We ran r2SCAN meta-GGA on monoclinic Hf4PbSr3Ge4O20 in C2 and found that its shear modulus of elasticity is 46 GPa and its modulus of elasticity in tension is 122 GPa.